Relaxed structures from a DFT study of these cases:
- solid In(C8H7F3NO2)3 (C8H7F3NO2 has SMILES Cc1nc(C=C([O-])C(F)(F)F)oc1C); molecular crystal, hypothetical packing copied from the Al analogue
- gaseous In(C8H7F3NO2)3 (C8H7F3NO2 has SMILES Cc1nc(C=C([O-])C(F)(F)F)oc1C); hypothetical packing copied from the Al analogue

They can include metastable forms, forms that only their symmetry keeps from distorting, and reference structures, such as a clean host or a free molecule. Many lattices were held, and may come from another functional.

The crystal (In(C8H7F3NO2)3), relaxed in rev-vdW-DF2 with the lattice free:
{"group": "Pbca", "cell": {"a": 16.315, "b": 17.986, "c": 18.408}, "sites": [["C", "8c", 0.0009, 0.56, 0.814], ["C", "8c", 0.0188, 0.7245, 0.6661], ["C", "8c", 0.0328, 0.1645, 0.8641], ["C", "8c", 0.0433, 0.652, 0.315], ["C", "8c", 0.0517, 0.6919, 0.2491], ["C", "8c", 0.0575, 0.2146, 0.5243], ["C", "8c", 0.0701, 0.5518, 0.4043], ["C", "8c", 0.0739, 0.5277, 0.7788], ["C", "8c", 0.0858, 0.7373, 0.1424], ["C", "8c", 0.0888, 0.59, 0.3317], ["C", "8c", 0.1085, 0.0949, 0.3442], ["C", "8c", 0.113, 0.2416, 0.5821], ["C", "8c", 0.1189, 0.0351, 0.2892], ["C", "8c", 0.1326, 0.7443, 0.0734], ["C", "8c", 0.1484, 0.1229, 0.0515], ["C", "8c", 0.1499, 0.192, 0.0956], ["C", "8c", 0.1717, 0.5244, 0.696], ["C", "8c", 0.1821, 0.2322, 0.6846], ["C", "8c", 0.1867, 0.0368, 0.5304], ["C", "8c", 0.2117, 0.1967, 0.7482], ["C", "8c", 0.2149, 0.5487, 0.6334], ["C", "8c", 0.2226, 0.009, 0.6018], ["C", "8c", 0.2233, 0.6924, 0.8707], ["C", "8c", 0.2482, 0.2354, 0.8039], ["F", "8c", 0.0018, 0.5069, 0.3993], ["F", "8c", 0.0537, 0.6019, 0.4588], ["F", "8c", 0.1035, 0.0471, 0.5353], ["F", "8c", 0.1324, 0.5083, 0.4273], ["F", "8c", 0.1397, 0.6964, 0.8785], ["F", "8c", 0.1983, 0.5137, 0.976], ["F", "8c", 0.2196, 0.1026, 0.5075], ["F", "8c", 0.2434, 0.619, 0.8692], ["F", "8c", 0.2437, 0.2219, 0.9328], ["H", "8c", 0.0011, 0.1375, 0.9097], ["H", "8c", 0.0023, 0.1726, 0.1466], ["H", "8c", 0.0077, 0.6204, 0.821], ["H", "8c", 0.008, 0.1801, 0.5472], ["H", "8c", 0.0082, 0.0346, 0.6324], ["H", "8c", 0.0296, 0.2373, 0.9972], ["H", "8c", 0.0453, 0.1216, 0.8231], ["H", "8c", 0.0554, 0.0496, 0.7179], ["H", "8c", 0.0569, 0.0818, 0.3804], ["H", "8c", 0.09, 0.1815, 0.4831], ["H", "8c", 0.0924, 0.1858, 0.8834], ["H", "8c", 0.0963, 0.1488, 0.3178], ["H", "8c", 0.1038, 0.1278, 0.0072], ["H", "8c", 0.1039, 0.7152, 0.5367], ["H", "8c", 0.1313, 0.0743, 0.0844], ["H", "8c", 0.1359, 0.6903, 0.0451], ["H", "8c", 0.1645, 0.1017, 0.3769], ["H", "8c", 0.194, 0.6002, 0.6085], ["H", "8c", 0.1961, 0.7374, 0.5829], ["H", "8c", 0.2016, 0.137, 0.7529], ["H", "8c", 0.2087, 0.1119, 0.0271], ["In", "8c", 0.2203, 0.6188, 0.2169], ["N", "8c", 0.1059, 0.6846, 0.1956], ["N", "8c", 0.1807, 0.0364, 0.2365], ["N", "8c", 0.1933, 0.1985, 0.1609], ["O", "8c", 0.003, 0.2472, 0.2661], ["O", "8c", 0.1075, 0.5658, 0.72], ["O", "8c", 0.1339, 0.193, 0.638], ["O", "8c", 0.1444, 0.5568, 0.2931], ["O", "8c", 0.1895, 0.5534, 0.1223], ["O", "8c", 0.2382, 0.6938, 0.3092]]}

A free molecule (24 C, 9 F, 21 H, 1 In, 3 N and 6 O atoms), relaxed in rev-vdW-DF2:
64
pbc="F F F"
H 2.395 3.852 1.678
H -4.758 0.631 0.477
H 3.643 -2.065 -0.586
H 3.252 2.845 -4.113
H 4.534 3.176 -2.921
H 3.317 4.422 -3.281
H -4.072 -1.639 4.972
H -2.809 -2.889 4.834
H -4.345 -3.065 3.945
H -0.8 -3.934 -4.062
H 0.543 -4.927 -3.437
H 0.871 -3.609 -4.585
H -0.009 0.951 -3.08
H 1.447 -0.076 -3.041
H 1.394 1.344 -4.108
H 0.061 -2.674 2.368
H -0.605 -2.694 4.022
H 0.273 -1.261 3.414
H -2.122 -0.925 -2.513
H -2.446 -2.004 -1.145
H -2.324 -2.676 -2.79
F -0.614 3.854 3.768
F 1.561 4.148 3.846
F 0.687 2.235 4.481
F -3.289 3.141 -1.819
F -3.722 1.297 -2.927
F -5.121 2.009 -1.388
F 5.005 -1.322 1.185
F 3.78 -1.047 2.988
F 4.244 0.673 1.704
O 2.721 3.346 -0.827
O -3.834 -0.896 2.322
O 1.663 -2.83 -2.05
O -0.278 1.832 1.887
O -1.746 1.011 -0.954
O 1.605 -0.344 1.446
C 1.681 3.117 1.314
C -3.687 0.48 0.375
C 2.7 -1.634 -0.261
C 1.82 2.701 -0.033
C -3.06 -0.333 1.354
C 1.55 -1.93 -1.032
C 2.596 2.791 -2.096
C -2.976 -1.632 3.135
C 0.391 -2.961 -2.601
C 1.639 1.827 -2.041
C -1.714 -1.499 2.643
C -0.451 -2.14 -1.917
C 0.672 2.679 2.138
C -3.011 1.07 -0.665
C 2.64 -0.893 0.898
N 1.166 1.77 -0.725
N -1.785 -0.68 1.509
N 0.298 -1.484 -0.928
C 3.47 3.338 -3.156
C -3.583 -2.343 4.28
C 0.245 -3.907 -3.728
C 1.091 0.964 -3.123
C -0.431 -2.062 3.141
C -1.911 -1.924 -2.104
C 0.586 3.238 3.557
C -3.797 1.885 -1.689
C 3.925 -0.655 1.691
In -0.163 0.326 0.352

A free molecule (24 C, 9 F, 21 H, 1 In, 3 N and 6 O atoms), relaxed in rev-vdW-DF2:
64
pbc="F F F"
H -1.437 0.183 -4.589
H -0.074 -4.453 1.885
H 0.211 4.206 0.015
H 4.204 1.874 -3.776
H 2.984 2.762 -4.722
H 3.514 1.149 -5.252
H -5.04 -1.614 3.437
H -4.091 -2.716 4.469
H -4.898 -3.339 3.012
H 4.201 2.917 2.936
H 3.729 1.593 4.03
H 2.96 3.196 4.178
H 4.162 0.893 -1.597
H 3.162 -0.242 -0.65
H 2.979 1.516 -0.426
H -3.601 0.385 0.597
H -2.779 1.065 2.009
H -4.363 0.271 2.209
H 2.555 -1.161 2.029
H 1.081 -1.051 3.009
H 2.625 -0.45 3.662
F -3.382 -2.648 -3.332
F -3.551 -0.834 -4.559
F -4.268 -0.828 -2.482
F 2.314 -4.296 -0.878
F 3.311 -3.446 0.884
F 2.005 -5.2 1.099
F -1.559 4.853 -1.405
F -3.272 3.526 -1.037
F -1.935 3.147 -2.739
O 1.005 0.898 -4.161
O -2.187 -3.147 2.523
O 1.705 3 1.737
O -1.671 -1.297 -1.586
O 1.15 -1.924 0.049
O -1.555 1.411 -0.546
C -1.097 -0.094 -3.595
C -0.076 -3.456 1.451
C -0.026 3.148 0.098
C 0.202 0.326 -3.219
C -1.2 -2.639 1.734
C 0.776 2.368 0.965
C 2.226 1.146 -3.541
C -3.158 -2.156 2.625
C 2.305 2.015 2.516
C 2.133 0.73 -2.25
C -2.739 -1.079 1.906
C 1.737 0.821 2.195
C -1.904 -0.855 -2.783
C 0.972 -3.057 0.659
C -1.115 2.627 -0.563
N 0.842 0.225 -2.055
N -1.49 -1.397 1.356
N 0.773 1.055 1.202
C 3.285 1.764 -4.367
C -4.358 -2.474 3.428
C 3.351 2.454 3.464
C 3.162 0.727 -1.174
C -3.408 0.227 1.67
C 2.016 -0.53 2.751
C -3.275 -1.287 -3.301
C 2.142 -4.013 0.443
C -1.967 3.55 -1.434
In -0.304 -0.348 -0.217
